With GGA-PBEsol, we obtain for neutral hydrogen at an interstitial site in hexagonal CsNiBr$_3$ (P6$_3$/mmc, no. 194) (30-atom cell, μ$_i$ = μ$_i$(pure element)) a defect formation energy of 0.50 eV.

With vdW-DF3-opt1, we obtain for orthorhombic Y$_2$Rh$_2$In (Immm, no. 71) (remark: doubtful: it includes the strain energy of another functional's geometry) an energy of formation of -0.79 eV/atom.

Calculations on trigonal TiMoS$_2$Se$_2$ (P3m1, no. 156) with DFT-LDA yield a density of states within about 0.4 eV of the Fermi level of 0.306 states/eV per atom.

With HISS, we obtain for a (1 1 0) slab of tetragonal Ba$_4$CaAg (P4/mmm, no. 123) (11.6 Å slab) a density of states within about 0.2 eV of the Fermi level of 1.086 states/eV per atom.

With GGA-PBEsol, we obtain for a (1 0 0) slab of tetragonal Ni$_3$Sb (I4/mmm, no. 139) (3.7 Å slab) a work function of 4.60 eV.

With SOGGA11, we obtain for neutral nitrogen at an interstitial site in tetragonal TiIr$_2$In (P4/mmm, no. 123) (32-site supercell) a density of states within about 0.4 eV of the Fermi level of 0.425 states/eV per atom.

Calculations on a (1 1 0) slab of tetragonal ZrAg$_5$ (P4/mmm, no. 123) (4.1 Å slab) with HSE yield a work function of 3.90 eV.

Calculations on orthorhombic Ir$_6$Zn$_3$Al$_2$Ga (Cmmm, no. 65) with DFT-LDA (remark: doubtful: it includes the strain energy of another functional's geometry) yield an energy of formation of -0.52 eV/atom.

With r²SCAN, we obtain for a (0 0 1) slab of rock-salt CdO (7.1 Å slab) a mean distance to the nearest neighbour of 2.355 Å, a distance between the film's outermost nuclei of 4.736 Å and a shortest distance between two atoms of 2.348 Å.

Calculations on zircon-type HfSiO$_4$ with LMBJ yield a calculated widest gap near the Fermi level of 7.330 eV and a calculated gap between filled and empty levels of 7.330 eV. Experimentally, HfSiO4 (amorphous) has a band gap of 6.0 eV.

With GGA-PBEsol, we obtain for Rb2CuAuIBr5 (Fmm2) a mean electron mass of 0.26 m_e.

With GGA-PBEsol, we obtain for monoclinic Rb$_2$Li$_4$Ac$_2$Bi$_3$Sb (Cm, no. 8) a bulk modulus of 23 GPa.

With r²SCAN, we obtain for trigonal HgMg$_2$Se$_2$Te (P3m1, no. 156) a volume of 29.3 Å³/atom.

Calculations on trigonal Si$_5$C$_3$ (P3m1, no. 156) with SCAN yield a density of states within about 0.4 eV of the Fermi level of 0.192 states/eV per atom.

With HSE, we obtain for substitutional manganese on the aluminum site (next to 9 Al and 3 Mo) in monoclinic MoAl$_5$ (C2/c, no. 15) (substituted fraction x = 1/30) a density of states within about 0.4 eV of the Fermi level of 0.188 states/eV per atom, a spin polarisation near the Fermi level of -14.11 %, a net spin moment of the cell of 4.454 μB and a largest spin moment on one atom of 4.054 μB.

With HISS+SOC, we obtain for a (0 1 0) slab of orthorhombic Na$_4$TlI$_5$ (Immm, no. 71) (6.6 Å slab) an ionization energy of 6.39 eV.